Simulation summary

Within PBEsol ΔSCF on r2SCAN+rVV10 geometries, a surface O atom (bonded to Si, and to Hf of the adsorbate; 1.5 Å above the adsorbate-free surface's top heavy atom) beside the adsorbed product of the step Hf(NEtMe)4 → Hf(NEtMe)3* + NEtMe* on bare alpha-quartz SiO₂ (0001) with a siloxane (Si–O–Si) bridged termination (adsorbate coverage of 0.70 per nm²) (remark: its lab check passed, but had no case like this; the product may have lower forms) is found to have an O 1s binding energy (referenced to the vacuum level of the adsorbate-free surface, calibrated to one measured line) of 535.70 eV and an O 1s binding energy shift relative to the substrate peak of -2.58 eV.

Within PBEsol ΔSCF on r2SCAN+rVV10 geometries, a surface O atom (bonded to H and 3 Hf; 3.4 Å below the adsorbate-free surface's top heavy atom) beside reacted HF (split into F (on Hf) and H (on O)) on amorphous HfO2 with 6.7 F per nm² (coverage 0.84 per nm²) (remark: its lab check passed, but had no case like this; one small patch, and a learned potential made the glass; the surface is metastable, as it has a lower form; other products may be lower) is found to have an O 1s binding energy (referenced to the vacuum level of the adsorbate-free surface, calibrated to one measured line) of 538.00 eV and an O 1s binding energy shift relative to the substrate peak of 2.23 eV.

Within r2SCAN ΔSCF, an O atom (bonded to 2 Si at 1.57 to 1.59 Å with an angle of 154°; 2.5 Å from the defect's centre; 3.4 Å into the amorphous SiO2 from the electrode's outer plane) at interstitial O (1.8 Å into the amorphous SiO2 from the electrode's outer plane) in a stack of amorphous SiO₂ capacitor with TiN(001) electrodes and 1.7 excess O atoms per nm² (remark: atoms' shifts narrowly missed their lab check; one small model of the interface; the oxide's binding energies are probably too high) is found to have an O 1s BE (vs. EF, calibrated to one measured line) of 532.40 eV.

A surface O atom (bonded to 3 Al, and to Ta of the adsorbate; 0.2 Å above the adsorbate-free surface's top heavy atom) beside intact adsorbed Ta(NtBu)(NEt2)3 on bare α-Al2O3(0001) (coverage 0.73 per nm²) was studied in r2SCAN ΔSCF on r2SCAN+rVV10 geometries (remark: its lab check passed, but had no case like this; partly dissociated, with a bond stretched by over 18%), where its O 1s binding energy (referenced to the vacuum level of the adsorbate-free surface, calibrated to one measured line) equals 535.72 eV, its O 1s binding energy shift relative to the substrate peak equals 0.38 eV, its initial-state term of ΔEB(O 1s) relative to the substrate line equals 0.77 eV and its final-state term of ΔEB(O 1s) relative to the substrate peak equals -0.39 eV.

A surface O atom (bonded to H and Zr; accepting an H bond from O; 0.4 Å above the adsorbate-free surface's top heavy atom) beside intact adsorbed EtCOOH on (-111)-oriented monoclinic ZrO₂ after surface hydroxylation (4.5 × 10¹⁴ OH/cm² in bridging sites) (adsorbate coverage of 0.75 per nm²) was studied in PBEsol ΔSCF on r2SCAN+rVV10 geometries (remark: its lab check passed, but had no case like this; at best metastable, as a reacted form is lower; a bond of the surface opens), where its O 1s binding energy (referenced to the vacuum level of the adsorbate-free surface, calibrated to one measured line) equals 536.47 eV and its O 1s binding energy shift relative to the substrate peak equals 1.64 eV.

A surface O atom (bonded to H and 2 Zn; accepting an H bond from O; 0.2 Å above the adsorbate-free surface's top heavy atom) beside the adsorbed product of the step O-H* + In(NMe2)3 → O-In(NMe2)2* + HNMe2 on hydroxylated wz-ZnO(0001) (5.6 μ-OH nm⁻²) (adsorbate coverage of 0.92 per nm²) was studied in r2SCAN ΔSCF on r2SCAN+rVV10 geometries (remark: its lab check passed, but had no case like this; the slab has an unscreened polarization field; the slab's own field lowers the top's lines by roughly 0.2 eV against the substrate's; the product may have lower forms; less sure, as electrons probably drifted into a level that the hole pulls down), where its O 1s binding energy (referenced to the vacuum level of the adsorbate-free surface, calibrated to one measured line) equals 534.59 eV and its O 1s binding energy shift relative to the substrate peak equals 1.32 eV.

Within r2SCAN ΔSCF on r2SCAN+rVV10 geometries, an O atom (bonded to C; O-C 1.15 Å; one of 2 alike) of intact adsorbed Mo(CO)6 on clean C54 TiSi₂(001) surface (adsorbate coverage of 0.64 per nm²) (remark: its lab check passed, but had no case like this; the thin slab distorts; the surface is metastable, as it has a lower form; at best metastable, as a reacted form is lower; a charge-transfer final state, so the main line may lie higher) is found to have an O 1s binding energy (referenced to the Fermi level, calibrated to one measured line) of 532.72 eV.

Within r2SCAN ΔSCF on r2SCAN+rVV10 geometries, a surface O atom (bonded to 3 La, and to C of the adsorbate; 0.5 Å above the adsorbate-free surface's top heavy atom) beside intact adsorbed acetic acid on clean (0001) surface of hexagonal La₂O₃ (adsorbate coverage of 0.83 per nm²) (remark: its lab check passed, but had no case like this; at best metastable, as a reacted form is lower; a little less sure, as it converged slowly) is found to have an O 1s binding energy (referenced to the vacuum level of the adsorbate-free surface, calibrated to one measured line) of 535.22 eV.